Simulation summary

| Crystal | System | Functional | Remark | Result |
|---|---|---|---|---|
| non-crystalline In-Zn oxide of metal composition In:Zn = 1:1 | In atom (bonded to 6 O at 2.14 to 2.28 Å), defect-free, melt-quenched sample 4 | HSE06 on r2SCAN geometries | such values missed their lab check, which had only other elements; a learned potential made the glass | indium-115 quadrupolar coupling C_Q 135 MHz |
| amorphous In-Ga-Zn oxide (In:Ga:Zn = 2:2:1) | In atom (bonded to 6 O at 2.10 to 2.35 Å), defect-free, quenched sample 8 | HSE06 on r2SCAN geometries | such values missed their lab check, which had only other elements; a learned potential made the glass | indium-115 quadrupolar coupling C_Q -139 MHz |
| In-Ga-Zn oxide (amorphous, 4:1:1 metal atomic ratio) | In atom (bonded to 6 O; 2.95 Å from the defect) at interstitial H (charge +1; as a hydroxyl; nearest metals Ga at 2.4 Å, In at 2.6 Å, In at 2.6 Å, In at 2.9 Å and Ga at 3.2 Å) | LAK on r2SCAN geometries | such values missed their lab check, which had only other elements; a learned potential made the glass; the sign means little, as η is near 1 | indium-115 quadrupolar coupling C_Q -122 MHz |
| amorphous In-Ga-Zn oxide (In:Ga:Zn = 5:1:6) | In atom (with a share of the trapped electrons; neighbours O at 2.09, 2.17, 2.19 and 2.38 Å; nearest metal In at 2.78 Å; 2.77 Å from the defect) at interstitial H (charge -1; as a hydroxyl; nearest metals Zn at 2.4 Å, In at 2.6 Å, In at 2.8 Å, In at 2.9 Å and In at 3.1 Å) | LAK on r2SCAN geometries | such values missed their lab check, which had only other elements; a learned potential made the glass; metals trap two of the electrons, and in HSE06 such forms are almost never as stable as charge +1; includes a lasting rearrangement of the glass | indium-115 quadrupolar coupling C_Q -280 MHz; EFG asymmetry parameter η 0.41 |
| In-Ga-Zn oxide (amorphous, 10:1:1 metal atomic ratio) | In atom (bonded to 5 O at 2.05 to 2.17 Å), defect-free, melt-quenched sample 3 | LAK on r2SCAN geometries | such values missed their lab check, which had only other elements; a learned potential made the glass | indium-115 quadrupolar coupling C_Q 281 MHz |
| a-InGaZnO4 at a low density of 4.75 g/cm³ | In atom (bonded to 4 O; to 5 O without the defect; 2.46 Å from the defect) at an O vacancy holding one H (charge +1; as H on metal; the missing O was bonded to 2 In and 1 Ga; nearest metals Ga at 1.9 Å, In at 2.1 Å, In at 2.5 Å, Ga at 3.3 Å and In at 3.7 Å) | DFT-r2SCAN | such values missed their lab check, which had only other elements; a learned potential made the glass | indium-115 quadrupolar coupling C_Q -192 MHz; EFG asymmetry parameter η 0.66 |
| amorphous-phase In2O3 | In atom (bonded to 5 O; 2.34 Å from the defect) at an O vacancy (charge +2; the missing O was bonded to 4 In; nearest metals In at 2.2 Å, In at 2.3 Å, In at 2.3 Å, In at 2.7 Å and In at 3.6 Å) | DFT-r2SCAN | such values missed their lab check, which had only other elements; a learned potential made the glass; includes a lasting rearrangement of the glass | indium-115 quadrupolar coupling C_Q -377 MHz; EFG asymmetry parameter η 0.45 |
| In-Ga-Zn oxide (amorphous, 4:2:3 metal atomic ratio) | In atom (bonded to 5 O and 1 H; to 6 O without the defect; 1.90 Å from the defect) at an O vacancy holding one H (charge +1; as H on metal; the missing O was bonded to 3 In and 1 Zn; nearest metals In at 2.1 Å, In at 2.3 Å, Zn at 2.4 Å, In at 2.7 Å and Zn at 3.1 Å) | LAK on r2SCAN geometries | such values missed their lab check, which had only other elements; a learned potential made the glass | indium-115 quadrupolar coupling C_Q -113 MHz |
| amorphous In-Ga-Zn oxide (In:Ga:Zn = 1:2:1) | In atom (bonded to 6 O; to 5 O without the defect; 2.64 Å from the defect) at an O vacancy holding one H (charge +1; as H on metal; the missing O was bonded to 3 In and 1 Ga; nearest metals In at 1.9 Å, In at 2.5 Å, In at 2.6 Å, Ga at 2.7 Å and Zn at 3.0 Å) | DFT-r2SCAN | such values missed their lab check, which had only other elements; a learned potential made the glass; includes a lasting rearrangement of the glass; the sign means little, as η is near 1 | indium-115 quadrupolar coupling C_Q -191 MHz; EFG asymmetry parameter η 0.96 |
| non-crystalline In-Ga oxide of metal composition In:Ga = 1:5 | In atom (bonded to 5 O at 2.09 to 2.15 Å), defect-free, melt-quenched sample 1 | DFT-r2SCAN | such values missed their lab check, which had only other elements; a learned potential made the glass | indium-115 quadrupolar coupling C_Q 125 MHz; EFG asymmetry parameter η 0.52 |
| In-Ga-Zn oxide (amorphous, 2:1:3 metal atomic ratio) | In atom (bonded to 6 O; 3.88 Å from the defect) at an O vacancy holding two H (charge +2; as one H on metal and a hydroxyl; the missing O was bonded to 1 In and 3 Zn; nearest metals Zn at 1.7 Å, Zn at 2.2 Å, Zn at 2.2 Å, In at 2.5 Å and Zn at 3.0 Å) | LAK on r2SCAN geometries | such values missed their lab check, which had only other elements; a learned potential made the glass | indium-115 quadrupolar coupling C_Q 292 MHz |
| In-Ga-Zn oxide (amorphous, 1:1:2 metal atomic ratio) | In atom (bonded to 5 O; to 6 O without the defect; 3.80 Å from the defect) at interstitial H (charge -1; as a hydroxyl; nearest metals Ga at 2.5 Å, Zn at 2.8 Å, In at 2.9 Å, Ga at 3.0 Å and Zn at 3.3 Å) | HSE06 on r2SCAN geometries | such values missed their lab check, which had only other elements; a learned potential made the glass; metals trap two of the electrons, and in HSE06 such forms are almost never as stable as charge +1; includes a lasting rearrangement of the glass | indium-115 quadrupolar coupling C_Q -261 MHz |